r2SCAN+rVV10 predicts that vanadium nitride (100) [Fm-3m] deposited on BaNb<sub>7</sub>O<sub>9</sub> (001) [P4/mmm], lattice match 2 has a separation work of 1.02 J m⁻², a shortest film–substrate distance of 2.48 angstrom and a Φ(VN) − Φ(BaNb<sub>7</sub>O<sub>9</sub>) of 0.751 eV.

r2SCAN+rVV10 with HSE06 band edges predicts that a film of Ba<sub>2</sub>ZnN<sub>2</sub> (001) [I4/mmm] on strontium hafnate (010) [Pnma] has a valence-band offset (Ba<sub>2</sub>ZnN<sub>2</sub> minus SrHfO<sub>3</sub>) of 1.96 eV and a conduction-band offset (Ba<sub>2</sub>ZnN<sub>2</sub> minus SrHfO<sub>3</sub>) of -2.59 eV.

r2SCAN+rVV10 predicts that monolayer PtTe2 on Au(111) has an unrelaxed work of separation W<sub>sep</sub> of 0.965 J m⁻², an interfacial separation d<sub>int</sub> of 2.67 angstrom, a WF of the contact of 5.20 eV and a vacuum level with the sheet relative to that without it of -0.665 eV.

HSE06 + spin-orbit coupling predicts that the Al<sub>0.375</sub>Ga<sub>0.625</sub>As<sub>0.3125</sub>P<sub>0.375</sub>Sb<sub>0.3125</sub>–Hg<sub>0.125</sub>Mg<sub>0.875</sub>S heterointerface on a (110) Ge substrate (remark: this method failed a lab check: barrier for electrons) has a conduction-band offset (Hg<sub>0.125</sub>Mg<sub>0.875</sub>S minus Al<sub>0.375</sub>Ga<sub>0.625</sub>As<sub>0.3125</sub>P<sub>0.375</sub>Sb<sub>0.3125</sub>) of -0.257 eV.

r2SCAN+rVV10 with HSE06 band edges predicts that a film of calcium stannate (01-12) [R-3] on CaTa<sub>4</sub>O<sub>11</sub> (10-12) [P6<sub>3</sub>22] has a valence-band offset (CaSnO<sub>3</sub> minus CaTa<sub>4</sub>O<sub>11</sub>) of 0.337 eV and a conduction-band offset (CaSnO<sub>3</sub> minus CaTa<sub>4</sub>O<sub>11</sub>) of 0.188 eV.

r2SCAN+rVV10 predicts that Pm-3m PrCd(100) on Cc Ga2S3(010) has a shortest film–substrate distance of 2.66 angstrom.

r2SCAN+rVV10 with HSE06 band edges predicts that Pbam Ti9Se2(010) on P63mc AlN(10-10) (remark: this method failed a lab check: a barrier's change between two metals on one substrate) has an electron injection barrier of 2.30 eV and a hole injection barrier of 3.34 eV.

r2SCAN predicts that V<sub>6</sub>Ga<sub>2</sub>H (P-4m2) has a theoretical density of 6.48 g/cc, an energy above the convex hull of competing phases of 25 meV/atom, a cohesive energy of the solid of 4.27 eV/atom and a density of states at the Fermi level of 0.71 per eV per atom.

r2SCAN+rVV10 gives Pm-3m LaMg(100) on P-3m1 AgScSe2(10-10) a shortest film–substrate distance of 2.95 angstrom and an interface dipole of -2.25 eV.

r2SCAN+rVV10 predicts that ThNi<sub>2</sub> (0001) [P6/mmm] deposited on germanium (111) [Fd-3m] (remark: this method failed a lab check: work of separation) has a separation work of 3.09 J m⁻².

a dielectric-dependent hybrid + spin-orbit coupling gives the PbZr<sub>0.75</sub>Ti<sub>0.25</sub>O<sub>3</sub>–SrZr<sub>0.75</sub>Ti<sub>0.25</sub>O<sub>3</sub> heterointerface on a (001) PbZr<sub>0.75</sub>Ti<sub>0.25</sub>O<sub>3</sub> substrate a valence-band offset (PbZr<sub>0.75</sub>Ti<sub>0.25</sub>O<sub>3</sub> minus SrZr<sub>0.75</sub>Ti<sub>0.25</sub>O<sub>3</sub>) of 1.06 eV, a calculated energy gap of PbZr<sub>0.75</sub>Ti<sub>0.25</sub>O<sub>3</sub> of 3.23 eV and a calculated energy gap of SrZr<sub>0.75</sub>Ti<sub>0.25</sub>O<sub>3</sub> of 4.68 eV.

r2SCAN+rVV10 with HSE06 band edges predicts that a film of zinc telluride (110) [F-43m] on NaTmS<sub>2</sub> (10-14) [R-3m] (remark: 4f levels left out) has a valence-band offset (ZnTe minus NaTmS<sub>2</sub>) of 1.02 eV and a conduction-band offset (ZnTe minus NaTmS<sub>2</sub>) of -0.108 eV.

r2SCAN+rVV10 predicts that TaMoN (001) [P4/nmm] deposited on lead polonide (100) [Fm-3m] (remark: this method failed a lab check: work of separation) has a separation work of 0.848 J m⁻².

r2SCAN+rVV10 predicts that P42/mnm IrO2(100) on Cc Ga2Se3(010) has a shortest film–substrate distance of 1.84 angstrom and an interface dipole of 1.03 eV.

r2SCAN+rVV10 with HSE06 band edges predicts that a film of CaNb<sub>2</sub>O<sub>4</sub> (011) [Pbcm] on magnesium silicon nitride (100) [Pna2<sub>1</sub>] has a valence-band offset (CaNb<sub>2</sub>O<sub>4</sub> minus MgSiN<sub>2</sub>) of 1.99 eV and a conduction-band offset (CaNb<sub>2</sub>O<sub>4</sub> minus MgSiN<sub>2</sub>) of -1.51 eV.

r2SCAN gives a calcium monosilicide/amorphous hafnium oxide stack (remark: a learned potential made the glass; this method failed a lab check: effective work function on HfO₂) an effective work function of 3.22 eV.

r2SCAN gives MnNi<sub>3</sub>Ge<sub>2</sub> (P6<sub>3</sub>/mmc) a theoretical density of 8.41 g/cc, an energy above the convex hull of competing phases of 29 meV/atom, a cohesive energy of the solid of 4.43 eV/atom and a density of states at the Fermi level of 0.56 per eV per atom.

r2SCAN+rVV10 with HSE06 band edges gives hafnium monosilicide (210) [Pnma]/zirconia (100) [Pca2<sub>1</sub>] (remark: this method failed a lab check: a barrier's change between two metals on one substrate) an electron injection barrier of 1.47 eV and a hole injection barrier of 4.03 eV.

HSE06 with r2SCAN's spin-orbit shift gives a vertical cadmium bromide/WTeSe heterostructure of monolayers a calculated energy gap of WTeSe of 1.49 eV and a calculated energy gap of CdBr<sub>2</sub> of 4.38 eV.

r2SCAN+rVV10 gives tin (100) [I4<sub>1</sub>/amd] deposited on BaPd (010) [Cmcm] a separation work of 1.27 J m⁻², a shortest film–substrate distance of 2.73 angstrom and a Φ(Sn) − Φ(BaPd) of 1.79 eV.

r2SCAN+rVV10 gives Pnma YCuS2(100) on Fd-3m Ge(100) a shortest film–substrate distance of 2.37 angstrom and an interface dipole of -0.357 eV.

r2SCAN+rVV10 gives Fm-3m Pt(100) on I4/mcm W2B(001) a separation work of 6.79 J m⁻², a shortest film–substrate distance of 2.62 angstrom and a Φ(Pt) − Φ(W<sub>2</sub>B) of 0.676 eV.

r2SCAN+rVV10 predicts that Pmc21 InGaN2(110) [wurtzite (10-10)] on P42/mnm MgF2(101) has a separation work of 0.682 J m⁻², a shortest film–substrate distance of 2.03 angstrom and an interface dipole of -0.0942 eV.

r2SCAN with HSE06 band edges predicts that a triniobium aluminide/amorphous zirconia stack (remark: a learned potential made the glass; doubtful) has a hole injection barrier of 4.14 eV.

r2SCAN+rVV10 gives P-3m1 SiTe2(0001) on R-3m GeSb2Te4(0001), fit 2 (remark: this method failed a lab check: work of separation) a separation work of 0.269 J m⁻².

r2SCAN+rVV10 with HSE06 band edges predicts that titanium monoboride (001) [Pnma]/rubidium iodate (11-20) [R3m] (remark: this method failed a lab check: a barrier's change between two metals on one substrate) has an electron injection barrier of 1.26 eV and a hole injection barrier of 2.33 eV.

r2SCAN+rVV10 with HSE06 band edges predicts that a film of tin selenide (010) [Cmcm] on barium stannate (100) [Pm-3m] has a valence-band offset (SnSe minus BaSnO<sub>3</sub>) of 2.37 eV and a conduction-band offset (SnSe minus BaSnO<sub>3</sub>) of 0.278 eV.

r2SCAN+rVV10 gives ruthenium ditelluride (110) [Pa-3] deposited on zirconium triselenide (001) [P2<sub>1</sub>/m] a separation work of 0.347 J m⁻², a shortest film–substrate distance of 2.94 angstrom and an interface dipole of -0.531 eV.

r2SCAN+rVV10 predicts that Fm-3m RbH(110) on Pnma CaTiO3(100) has a separation work of 0.944 J m⁻², a shortest film–substrate distance of 1.93 angstrom and an interface dipole of -2.70 eV.

r2SCAN+rVV10 with HSE06 band edges predicts that AuZn (100) [Pm-3m]/hafnium silicate (110) [I4<sub>1</sub>/amd], lattice match 2 (remark: this method failed a lab check: a barrier's change between two metals on one substrate) has an electron injection barrier of 2.18 eV and a hole injection barrier of 5.11 eV.

dielectric-dependent PBE0 gives a film of amorphous Al<sub>0.6</sub>Sc<sub>0.4</sub>O<sub>1.5</sub> on gallium nitride (remark: a learned potential made the glass) a calculated E<sub>g</sub> (insulator) of 6.52 eV.

r2SCAN+rVV10 gives LiTl (100) [Pm-3m] deposited on hexaindium heptasulfide (001) [P2<sub>1</sub>/m] a shortest film–substrate distance of 2.35 angstrom and an interface dipole of -2.07 eV.